orthorhombic Ti2VRh5 in Pbam; r2SCAN meta-GGA; mean atoms-in-molecules (AIM) basin volume for Ti 9.0 Å3; mean atoms-in-molecules (AIM) basin volume for V 9.1 Å3; mean atoms-in-molecules (AIM) basin volume for Rh 17.1 Å3
monoclinic BaZn3Ge2 in C2/m; r2SCAN meta-GGA (remark: metallic, and in good metals electrons carry most of the heat); Pugh's ratio B/G 2.36; vl 3.74 km/s; sound velocity vT (shear mode) 1.94 km/s; average elastic wave velocity vm 2.18 km/s; θ_Debye 235 K; κ_min 0.56 W/mK
Ta2Cr2C3 in C2/m; r2SCAN meta-GGA; C11 436 GPa; C12 160 GPa; C13 123 GPa; C22 480 GPa; C23 71.9 GPa; C33 402 GPa
tetragonal Sc2IrPt in P4/mmm; r2SCAN meta-GGA; ρλ figure of merit along the worst transport axis 14.3 ×10⁻¹⁶ Ω m²